formula & method & Zr-I bond length in the first product (bond formed by the reaction) [Å] & Mayer's bond order for the new zirconium-iodine bond in the first-listed product & partial atomic charge (Hirshfeld) on Zr in product 1 [e] & r_H–Cl (new bond in product 2) [Å] & Mayer bond order of the second product's new hydrogen–chlorine bond \\
\hline
the gas-phase protolysis ZrCl3I + HI → ZrCl2I2 + HCl & ωB97X-D3(BJ) & 2.64 & 1.21 & 0.48 & 1.28 & 0.99 \\